First-principles data

Formula	Space group	Functional	Remark	Energy of mixing from Ga3Al2Sb5 and In3Al2Sb5 in the Cm structure [meV/atom]
Al4 Ga5 In1 Sb10	Pm	r2SCAN+D3(BJ)	doubtful: it includes the strain energy of another functional's geometry	4.393
Al4 Ga3 In3 Sb10	Pm	GGA-PBEsol	-	3.223